[PBE+U] SnCrO3 (space group P21/m): largest spin moment on one atom = 2.960 μB
[PBEsol] L21 AlRu2Ta, at the lattice parameters of MoRu2Al: mean distance to the nearest neighbour = 2.622 Å, mean distance from the Ta site to its 8 nearest neighbours = 2.622 Å
[PBE] CsCl-type PdAl, -0.8% uniaxial deformation along [110]: density of states within about 0.2 eV of the Fermi level = 0.325 states/eV per atom, energy relative to the unstrained cell = 0.304 meV/atom, uniaxial stress, positive in tension = -0.988 GPa
[SCAN] NbMoTe4 (space group P-6m2): density of states within about 0.2 eV of the Fermi level = 0.527 states/eV per atom
[r2SCAN] SnHfSrBaO6 (space group P42/m): energy relative to the I-4 order = 0.142 meV/atom
[PBE] TaNbB2 (space group Amm2), +1% uniaxial strain along [100]: density of states within about 0.2 eV of the Fermi level = 0.228 states/eV per atom, energy relative to the unstrained cell = 1.527 meV/atom, uniaxial stress, positive in tension = 4.525 GPa
[PET-MAD-S 1.6+D3(BJ) (machine-learned potential)] BaHfN2 (space group R3m), -2.4% biaxial strain in the (0001) plane: energy relative to the unstrained cell = 14.60 meV/atom, mean in-plane stress, positive in tension = -5.241 GPa
[PET-OMAD-S (machine-learned potential)] CuPt-ordered In2PAs (space group R3m), +0.5% uniaxial strain along [0001] (remark: without LO-TO splitting): highest zone-center phonon frequency = 303 cm⁻¹
[WC] LuTlTe2 (space group I4/mcm) (remark: doubtful: it includes the strain energy of another functional's geometry): formation energy = -0.8 eV per atom
[PBEsol] Ni4Co2FeMn (space group Pmm2), -0.5% uniaxial deformation along [001]: lattice constant a = 3.484 Å, lattice constant b = 3.497 Å, lattice constant c = 6.956 Å, density = 9.081 g/cm³, mean distance to the nearest neighbour = 2.449 Å, shortest distance from Co to its first shell of neighbours = 2.439 Å
[PBE+D4] Ga5AlN4P2 (space group P3m1): calculated band gap = 0.0 eV
[PBEsol+U] Ti2ZrPb3O9 (space group P4mm): calculated band gap = 2.3 eV
[r2SCAN] dihafnium nitride (space group P42/mnm), +3.6% isotropic strain within the (001) plane: density of states within about 0.2 eV of the Fermi level = 0.406 states/eV per atom, energy relative to the unstrained cell = 49.75 meV/atom, mean in-plane stress, positive in tension = 13.38 GPa
[PBE] Cd4SSeTe2 (space group Pm), at p = 2 GPa: mean electron effective mass = 0.06 electron masses
[PBEsol] FeMnNb2 (space group P4/mmm): density = 8.891 g/cm³, mean distance to the nearest neighbour = 2.619 Å, lattice constant a = 3.031 Å, lattice constant c = 6.029 Å, mean distance from the Nb site to its 8 nearest neighbours = 2.620 Å
[PET-OMat-S (machine-learned potential)] AuNi (space group R-3m): volume = 15 Å³ per atom